Simulation summary

F- and NH-bearing amorphous Si₃N₄, restructured, with 1.7 HF/nm² adsorbed, 1.16 nm² cell by r²SCAN+rVV10 (remark: a rebuilt layer, which a real surface needn't reach; one patch of a glass that a learned potential made) → average Bader charge on added H atoms coordinated to 1 N 0.41 e, mean length of the H-N bonds formed by added H with N coordination number 1 1.010 Å